Simulation summary

* Al2Zn4Y3 (C2/m): DFT (PBEsol) lowest Γ-point phonon frequency excluding acoustic modes (imaginary reported as negative) 41.48 cm⁻¹
* Ag6Au2Mn (P-1): DFT (r2SCAN) net magnetization 0.5 μB per atom
* Pd2Fe5Cr (I4/mmm): DFT (r2SCAN) (remark: doubtful: the cells may be in different spin or electronic states, so their differences needn't come from the stated change) formation energy 0.1 eV/atom
* Cu2La3 (I4/mmm): DFT (PBEsol) c33 48.69 GPa, c44 25.52 GPa, polycrystalline Poisson's ratio ν (Hill average) 0.279, longitudinal wave velocity of the polycrystalline aggregate 3.091 km/s, polycrystalline shear wave velocity 1.710 km/s, θ_D from the mean sound velocity 194.1 K
* Pd5TaSi (P4/mmm): r²SCAN+D3(BJ)-ATM theoretical band gap 0.0 eV
* SnCa4GeSe6 (C2/m): DFT (r2SCAN) formation energy -1.6 eV/atom
* V5S2 (I4/mmm): rVV10 c33 88.04 GPa, c44 5.53 GPa, polycrystalline Poisson's ratio ν (Hill average) 0.335
* SnZnAg2S3Te (Cm): SG4 formation energy -0.3 eV/atom
* K4Cd4As2BiSb (I4mm): r²SCAN+SOC theoretical min. direct gap 0.163 eV
* PtCoCaSi2 (I-4m2): hybrid DFT (HSE06) (remark: doubtful) incompressibility 105 GPa
* IrLiS2 (P-3m1): HISS incompressibility 86 GPa
* Co2CrGe (P4/mmm), 6 GPa: MS-B86bl net magnetization 1.0 μB per atom
* CdSiSbAs (I212121): PET-MAD-S 1.6 (machine-learned potential) V/N 27 Å³/atom
* GaAl5P5As (P3m1), -3.6% biaxial strain in the (0001) plane: hybrid DFT (HSE06) cell parameter a 3.751 Å, unit-cell edge length c 19.44 Å, ρ 3.046 g/cm³, average nearest-neighbour interatomic distance 2.332 Å, shortest Ga–neighbor distance in the first coordination shell 2.323 Å, longest Ga bond length in the first coordination shell 2.438 Å
* MgPb3S4 (Cmmm): evGW0@PBEsol theoretical band gap 0.8 eV
* GaCoFeV (F-43m): DFT (LDA) Fermi-surface average of v_F 1.423 10⁵ m/s
* Sn2Cd2SeS3 (I4/mmm): DFT (r2SCAN) ρ 5.754 g/cm³, average nearest-neighbour interatomic distance 2.796 Å, cell parameter a 5.715 Å, unit-cell edge length c 11.26 Å, mean Cd-site bond distance (CN = 6) 2.844 Å
* NiBa2Si3 (P-62m): DFT (r2SCAN) formation energy -0.6 eV/atom
* Al5Mn2Sc (I4/mmm), (001) plane strained biaxially by +1.6%: DFT (LDA) density of states within about 0.4 eV of the Fermi energy 0.512 states/eV per atom, largest local magnetic moment (spin contribution) 2.310 Bohr magnetons
* SnZnMn6 (P-6m2): DFT (PBEsol) (remark: not the ground state) V/N 12 Å³/atom
* AuCl3 (gold trichloride) (P21/c), (001) plane strained biaxially by +1%: DD-PBE0 theoretical band gap 3.4 eV
* Hf2CrPt (P4/mmm): DFT (r2SCAN) V/N 17 Å³/atom
* Al4CuIr3 (Pmmm): DFT (r2SCAN) ρ 11.63 g/cm³, average nearest-neighbour interatomic distance 2.582 Å, cell parameter a 2.949 Å, unit cell dimension b 4.251 Å, unit-cell edge length c 8.521 Å, mean Ir-site bond distance (CN = 8) 2.591 Å
* IrTi5 (P4/mmm): hybrid DFT (HSE06) V/N 16 Å³/atom